Calculated properties

Compound & Case & Functional & Shortest interfacial H–Rh bond, adsorbate H to surface Rh [Å] & Shortest interfacial H–Al bond, adsorbate H to surface Al [Å] \\
\hline
atomic hydrogen on the aluminum/rhodium-terminated RhAl(110) surface precovered with iodine at 4.9 atoms/nm² & 1.01 nm² cell & rev-vdW-DF2 & 1.83 & 1.93 \\